crystal, method, remark, result
NbTa on amorphous Al2O3, r²SCAN, a learned potential made the glass; this method failed a lab check: effective work function on HfO₂, effective work function 3.766 eV
crystalline TaWN2 on amorphous Al2O3 with 2 O/nm² between them, r²SCAN, a learned potential made the glass; this method failed its lab check, effective work function 5.365 eV
"crystalline NbRu on top of a-HfSiO4, interfacial oxygen 2 nm⁻²", r²SCAN, a learned potential made the glass; this method failed its lab check, effective work function 4.356 eV
Mn on top of a-Al2O3, r²SCAN, a learned potential made the glass; this method failed a lab check: effective work function on HfO₂, effective work function 4.235 eV
Ta3Sb on top of a-Al2O3, r²SCAN, a learned potential made the glass; this method failed a lab check: effective work function on HfO₂, effective work function 4.153 eV
crystalline Nb3TiN4 on amorphous HfO2 with 2 O/nm² between them, r²SCAN, a learned potential made the glass; this method failed its lab check, effective work function 4.433 eV
Al3Pd on top of a-Al2O3, r²SCAN, a learned potential made the glass; this method failed a lab check: effective work function on HfO₂, effective work function 3.631 eV
CuSi on top of a-HfO2, r²SCAN, a learned potential made the glass; this method failed a lab check: effective work function on HfO₂, effective work function 3.918 eV
"crystalline Pt3Nb on top of a-ZrO2, interfacial oxygen 4.5 nm⁻²", r²SCAN, a learned potential made the glass; this method failed its lab check, effective work function 5.057 eV
"largely disordered Lu on top of a-HfSiO4, interfacial oxygen 7 nm⁻²", r²SCAN, a learned potential made the glass; this method failed its lab check, effective work function 3.533 eV
"crystalline Ti3Hf on top of a-HfO2, interfacial oxygen 2 nm⁻²", r²SCAN, a learned potential made the glass; this method failed its lab check, effective work function 3.608 eV
"crystalline HfWC2 on top of a-Al2O3, interfacial oxygen 2 nm⁻²", r²SCAN, a learned potential made the glass; this method failed its lab check, effective work function 4.787 eV
crystalline Zr3TiN4 on amorphous Al2O3 with 7 O/nm² between them, r²SCAN, a learned potential made the glass; this method failed its lab check, effective work function 5.127 eV
Ru3Ag on amorphous Al2O3, r²SCAN, a learned potential made the glass; this method failed a lab check: effective work function on HfO₂, effective work function 4.243 eV
"crystalline Be on top of a-HfO2, interfacial oxygen 7 nm⁻²", r²SCAN, a learned potential made the glass; this method failed its lab check, effective work function 3.285 eV
crystalline V3AlN4 on amorphous HfO2 with 4.5 O/nm² between them, r²SCAN, a learned potential made the glass; this method failed its lab check, effective work function 5.260 eV
"crystalline MoZrN2 on top of a-ZrO2, interfacial oxygen 7 nm⁻²", r²SCAN, a learned potential made the glass; this method failed its lab check, effective work function 4.670 eV
"largely disordered NiZr on top of a-Al2O3, interfacial oxygen 2 nm⁻²", r²SCAN, a learned potential made the glass; this method failed its lab check, effective work function 3.456 eV
"largely disordered HfV on top of a-HfO2, interfacial oxygen 4.5 nm⁻²", r²SCAN, a learned potential made the glass; this method failed its lab check, effective work function 3.630 eV
"largely disordered Al3Ti on top of a-HfO2, interfacial oxygen 4.5 nm⁻²", r²SCAN, a learned potential made the glass; this method failed its lab check, effective work function 3.551 eV
"crystalline AgW on top of a-ZrO2, interfacial oxygen 7 nm⁻²", r²SCAN, a learned potential made the glass; this method failed its lab check, effective work function 4.608 eV
"crystalline Al3Ti on top of a-HfSiO4, interfacial oxygen 7 nm⁻²", r²SCAN, a learned potential made the glass; this method failed its lab check, effective work function 3.904 eV
"largely disordered Tc3Ba on top of a-ZrO2, interfacial oxygen 7 nm⁻²", r²SCAN, a learned potential made the glass; this method failed its lab check, effective work function 3.588 eV
"crystalline MoTi on top of a-HfO2, interfacial oxygen 2 nm⁻²", r²SCAN, a learned potential made the glass; this method failed its lab check, effective work function 3.795 eV
Zn3Tl on top of a-ZrO2, r²SCAN, a learned potential made the glass; this method failed a lab check: effective work function on HfO₂, effective work function 3.878 eV
crystalline TaVC2 on top of a-HfO2, r²SCAN, a learned potential made the glass; this method failed its lab check, effective work function 4.306 eV
"crystalline MoAlC2 on top of a-HfSiO4, interfacial oxygen 2 nm⁻²", r²SCAN, a learned potential made the glass; this method failed its lab check, effective work function 4.047 eV
largely disordered PbTi on top of a-ZrO2, r²SCAN, a learned potential made the glass; this method failed its lab check, effective work function 3.712 eV
crystalline MoZrC2 on amorphous ZrO2 with 4.5 O/nm² between them, r²SCAN, a learned potential made the glass; this method failed its lab check, effective work function 3.850 eV
Pt3Be on top of a-Al2O3, r²SCAN, a learned potential made the glass; this method failed a lab check: effective work function on HfO₂, effective work function 5.212 eV
Sn3Be on top of a-SiO2, r²SCAN, a learned potential made the glass, effective work function 3.978 eV; separated-electrode WF 4.211 eV; W_sep (unrelaxed) 0.060 J m-2
"crystalline Hf3TiC4 on top of a-Al2O3, interfacial oxygen 2 nm⁻²", r²SCAN, a learned potential made the glass; this method failed its lab check, effective work function 3.414 eV